DFT results

r2SCAN on r2SCAN+rVV10 geometries predicts that a Zr atom (bonded to 4 N) of gaseous tetrakis(diethylamido)zirconium (Zr(NEt2)4) (molecule in isolation) has a ground-state Bader charge of Zr of 2.34 e and a net Bader charge of the core-ionized zirconium atom, core-hole charge included of 2.24 e.